Compound & Symmetry & Case & Theory & Remark & Electron effective mass [electron masses] \\
\hline
AgZnHgI₅ & P1, No. 1 & - & AM05+U & - & 0.43 \\
ordered TlGaSTe₀.₅Se₀.₅ & Pm, No. 6 & - & r2SCAN & doubtful: it relaxed to a cell whose proportions differ from the given one's by over 8% & 0.36 \\
Ca₄Cl₃FAt₄ & I4̄2m, No. 121 & - & rVV10 & - & 0.23 \\
Al₂SiSe & I4̄2d, No. 122 & - & revTPSS & - & 0.34 \\
SrHfSe₃ & P1̄, No. 2 & - & AM05 & doubtful & 0.32 \\
ordered PbSe₀.₂Te₀.₈ & R3̄m, No. 166 & - & PBEsol & doubtful & 0.12 \\
ordered Mg₀.₂Cd₀.₈S₀.₂Se₀.₈ & Imm2, No. 44 & - & r2SCAN & - & 0.13 \\
ordered In₀.₂Ga₀.₆Al₀.₂P & R3m, No. 160 & - & rev-vdW-DF2 & - & 0.09 \\
RbH₂I & Pmmn, No. 59 & - & PBEsol & - & 0.52 \\
Ca₃NbVO₈ & Cm, No. 8 & - & r2SCAN+D3(BJ) & doubtful & 4.11 \\
Al₂Se₅ & I4/m, No. 87 & - & AM05 & - & 0.56 \\
Rb₄H₂O₂BrCl & Pm, No. 6 & - & PBEsol & - & 0.40 \\
NaVCl₆ & R3̄, No. 148 & - & r2SCAN & doubtful & 3.76 \\
ordered PbZnS₁.₅Te₀.₅ & P3m1, No. 156 & - & PBEsol & doubtful: the gap is so narrow that the bands may be inverted & 0.43 \\
Na2InGaS4 & I-4 & - & optB88-vdW & - & 0.28 \\
CsBaBr₃ & I4/mcm, No. 140 & - & LDA & - & 0.37 \\
K₂OsO₂BrCl₃ & Fmm2, No. 42 & - & LDA & doubtful & 4.28 \\
Cs₄AuI₂Cl & P2/m, No. 10 & - & MGGAC & doubtful & 0.90 \\
Sr₂CaI₆ & P6̄2m, No. 189 & - & r2SCAN+D3(BJ)-ATM & - & 0.47 \\
AgAuAl₂O₄ & P6̄m2, No. 187 & 1 + 1 superlattice & SCAN+rVV10 & - & 0.57 \\
chalcopyrite LiGaSe₂ & - & - & r2SCAN+D3(BJ)-ATM & - & 0.28 \\
LuSc₂InGaN₅ & Imm2, No. 44 & - & PBEsol & - & 0.72 \\
ordered Cd₀.₈Zn₀.₂S₀.₆Se₀.₄ & R3m, No. 160 & - & TM & - & 0.12 \\
Mg₂HgO₃ & P4₂/mmc, No. 131 & - & PBEsol & - & 0.24 \\